Calculated properties

Within PBEsol ΔSCF on r²SCAN+rVV10 geometries, a surface Zr atom (bonded to 6 O, and to I of the adsorbate; 1.7 Å below the adsorbate-free surface's top heavy atom) beside reacted HI (split into I (on Zr) and H (on O)) on OH-terminated m-ZrO2(-111) (4.5 bridging OH nm⁻²) (surface coverage 0.75 nm⁻²) (remark: its lab check passed, but had no case like this; other products may be lower; less sure for a transition metal in a compound) is found to have a Zr 3d5/2 BE shift from the substrate signal of 0.03 eV.